First-principles data

r2SCAN-D4/SMD//B3LYP-D4 predicts that the cleavage of the Ge-H bond in GeH2(GeH3)-H (Ge cluster model) by aqueous NH2O⁻ (associative attack at 1 molar etchant, with 3 more water molecules included explicitly) (remark: this method missed its lab check) has a relative Gibbs energy of the pre-reactive complex (25 °C, separated reactants as zero) of 25.9 kJ/mol, a ΔG at 25 °C from the separated reactants to the first transition state (Ge–O bond formation with hydrogen transfer) of 84.9 kJ/mol, a Gibbs free energy of the first intermediate (adduct) relative to the separated reactants at 25 °C of 79.1 kJ/mol, a relative Gibbs energy ΔG of INT2 (bond cleaved, incoming group bound to the central atom, 25 °C, separated reactants as zero) of 110.6 kJ/mol, a free energy of the H-transfer transition state TS3 relative to the isolated reactants at 25 °C of 113.1 kJ/mol and a Gibbs free energy change from the separated reactants to the product complex at 25 °C of 21.4 kJ/mol.
ωB97M-V/C-PCM//B3LYP-D4 predicts that the hydrolysis of the Si–H bond of the silicon cluster model SiH(SiH3)F-H in water (+3 explicit H2O, pure H2O, associative) (remark: this method missed its lab check) has a relative Gibbs energy of the pre-reactive complex (25 °C, separated reactants as zero) of 18.0 kJ/mol, a ΔG of the adduct intermediate with respect to the separate reactants at 25 °C of 75.3 kJ/mol, a free energy of the second transition state (Si–H bond breaking and hydrogen transfer) with respect to the isolated reactants at 25 °C of 78.7 kJ/mol and a Gibbs free energy change from the separated reactants to the product complex at 25 °C of -68.4 kJ/mol.
ωB97M-V/SMD//B3LYP-D4 predicts that Si–Br bond cleavage by F⁻ in Si(SiH3)3–Br (a cluster model of halogen-etched silicon) in aqueous solution (associative attack at 1 molar etchant, with 2 more water molecules included explicitly) (remark: this method missed its lab check) has a relative Gibbs energy of the pre-reactive complex (25 °C, separated reactants as zero) of 26.1 kJ/mol, a ΔG of the adduct intermediate with respect to the separate reactants at 25 °C of -52.1 kJ/mol and a Gibbs free energy change from the separated reactants to the product complex at 25 °C of -60.2 kJ/mol.
r2SCAN-D4/SMD//B3LYP-D4 gives the aqueous cleavage of the Si-Si bond of Si(OH)-Si at a corner of a ten-atom cage cut from silicon and capped with H, as on a (111) face (a cluster model of silicon) by water (helped by H3PO4) (3 further explicit waters, etchant at 1 mol/L, associative path) (remark: this method missed its lab check) a relative Gibbs energy of the pre-reactive complex (25 °C, separated reactants as zero) of 3.1 kJ/mol, a ΔG at 25 °C from the separated reactants to the first transition state (Si–O bond formation with hydrogen transfer) of 83.7 kJ/mol, a Gibbs free energy of the first intermediate (adduct) relative to the separated reactants at 25 °C of 82.6 kJ/mol, a relative Gibbs energy ΔG of INT2 (bond cleaved, incoming group bound to the central atom, 25 °C, separated reactants as zero) of 91.7 kJ/mol and a Gibbs free energy change from the separated reactants to the product complex at 25 °C of -46.9 kJ/mol.
ωB97M-V/SMD//B3LYP-D4 predicts that HF attack on a SiH2(GeH3)-GeH3 cluster representing SiGe with Si–Ge bond rupture in aqueous medium (without additional explicit water molecules, etchant 1 mol L⁻¹, direct path (no adduct)) (remark: this method missed its lab check) has a relative Gibbs energy of the pre-reactive complex (25 °C, separated reactants as zero) of 21.0 kJ/mol, a ΔG(separated reactants → TS, 25 °C) for concerted Si–F formation, Si–Ge cleavage and H transfer of 187.9 kJ/mol and a Gibbs free energy change from the separated reactants to the product complex at 25 °C of -72.1 kJ/mol.
ωB97M-V/C-PCM//B3LYP-D4 predicts that the breaking of the Si-N bond by OH⁻(aq) in SiN_x modeled as the cluster Si(OH)3-NHSiH3 (associative attack at 1 molar etchant, with 6 more water molecules included explicitly) (remark: this method missed its lab check) has a relative Gibbs energy of the pre-reactive complex (25 °C, separated reactants as zero) of -20.6 kJ/mol, a G_rel of the 1st TS (Si–O formation with 2-fold H transfer, 25 °C, separated reactants as reference) of 37.2 kJ/mol, a Gibbs free energy of the first intermediate (adduct) relative to the separated reactants at 25 °C of 13.1 kJ/mol, a G(TS2, 2 H transfers) − G(separated reactants) at 25 °C of 42.8 kJ/mol, a G(INT2, adduct) − G(separated reactants) at 25 °C of 22.9 kJ/mol and a Gibbs free energy change from the separated reactants to the product complex at 25 °C of -44.2 kJ/mol.
LC-ωPBE-D3(BJ)/SMD//B3LYP-D4 predicts that HO2⁻ cleavage of the Si–N bond in Si(NH2)2F–N(SiH3)2 (Si3N4 cluster model) in aqueous solution, without O–O bond scission (associative attack at 1 molar etchant, with 3 more water molecules included explicitly) (remark: this method missed its lab check) has a relative Gibbs energy of the pre-reactive complex (25 °C, separated reactants as zero) of 16.0 kJ/mol, a ΔG at 25 °C from the separated reactants to the first transition state (Si–O bond formation with hydrogen transfer) of 38.8 kJ/mol, a Gibbs free energy of the first intermediate (adduct) relative to the separated reactants at 25 °C of -8.2 kJ/mol, a free energy of the hydrogen-transfer transition state TS2 with respect to the isolated reactants at 25 °C of 1.0 kJ/mol, a G(INT2, adduct) − G(separated reactants) at 25 °C of -7.6 kJ/mol and a TS3 free energy relative to infinitely separated reactants (Si–O bond-forming step with 2 H transfers, T = 25 °C) of 36.0 kJ/mol.
r2SCAN-D4/SMD//B3LYP-D4 gives Si-H cleavage, SiH2(GeH3)-H cluster for SiGe, water assisted by H3PO4, aqueous (direct reaction in 1 M etchant without forming an adduct, 3 extra explicit solvent waters) (remark: this method missed its lab check) a relative Gibbs energy of the pre-reactive complex (25 °C, separated reactants as zero) of 26.6 kJ/mol, a free energy change at 25 °C from the separate reactants to the transition state for Si-O bond making, Si-H bond breaking and 4 H transfers of 119.4 kJ/mol and a Gibbs free energy change from the separated reactants to the product complex at 25 °C of -27.0 kJ/mol.
DLPNO-CCSD(T)/CBS//B3LYP-D4 plus ωB97M-V/SMD solvation gives the aqueous cleavage of the Si-H bond of SiH(CH3)2-H (a cluster model of hydrogen-rich SiC or SiCO) by HF (direct reaction in 1 M etchant without forming an adduct, 3 extra explicit solvent waters) (remark: this method missed its lab check) a relative Gibbs energy of the pre-reactive complex (25 °C, separated reactants as zero) of 33.2 kJ/mol, a free energy change at 25 °C from the separate reactants to the transition state for Si-F bond making, Si-H bond breaking and 4 H transfers of 120.7 kJ/mol and a Gibbs free energy change from the separated reactants to the product complex at 25 °C of -67.2 kJ/mol.
LC-ωPBE-D3(BJ)/SMD//B3LYP-D4 gives HF attack on a VO(OH)2-OVO(OH)2 cluster representing V2O5 with V–O bond rupture in aqueous medium (3 extra explicit H2O, [etchant] = 1 M, incoming ligand coordinates to the metal first) (remark: this method missed its lab check; includes the metal's uptake of water; the metal may hold too few waters; forms with a further bridge, which can be much lower, were left out) a relative Gibbs energy of the pre-reactive complex (25 °C, separated reactants as zero) of 28.2 kJ/mol, a relative free energy ΔG of IM1 at 25 °C (bond still intact, new ligand other than water at the metal centre, separated reactants taken as zero) of -0.9 kJ/mol, a free energy of the hydrogen-transfer transition state TS2 with respect to the isolated reactants at 25 °C of 35.6 kJ/mol, a relative free energy of the bond-intact second intermediate bearing a new non-aqua ligand on the metal (25 °C, sum of isolated reactants set to zero) of 18.8 kJ/mol and a relative Gibbs energy of TS3 (V-O scission, 25 °C, separated reactants = 0) of 43.1 kJ/mol.
ωB97M-V/SMD//B3LYP-D4 gives the aqueous cleavage of the Si-O bond of Si(OSiH3)2(OH)-OH (a cluster model of SiO2) by OH⁻ (3 further explicit waters, etchant at 1 mol/L, associative path) (remark: this method missed its lab check) a relative Gibbs energy of the pre-reactive complex (25 °C, separated reactants as zero) of -14.3 kJ/mol, a ΔG at 25 °C from the separated reactants to the first transition state (Si–O bond formation with hydrogen transfer) of 41.7 kJ/mol, a ΔG of the adduct intermediate with respect to the separate reactants at 25 °C of 6.1 kJ/mol, a free energy of the second transition state (Si–O bond breaking and hydrogen transfer) with respect to the isolated reactants at 25 °C of 39.4 kJ/mol and a Gibbs free energy change from the separated reactants to the product complex at 25 °C of -11.5 kJ/mol.
r2SCAN-D4/SMD//B3LYP-D4 predicts that water attack on cluster-modeled In2O3 (InCl2(H2O)-OIn(OH)2(H2O)) with In-O bond rupture in aqueous solution (hydrolysis in pure water, 3 additional explicit water molecules) (remark: this method missed its lab check; includes the metal's uptake of water; the metal may hold too few waters; forms with a further bridge, which can be much lower, were left out) has a relative Gibbs energy of the pre-reactive complex (25 °C, separated reactants as zero) of -65.3 kJ/mol, a G(TS) − ΣG(isolated reactants) for In–O bond cleavage at 25 °C of -29.4 kJ/mol and a Gibbs free energy change from the separated reactants to the product complex at 25 °C of -41.8 kJ/mol.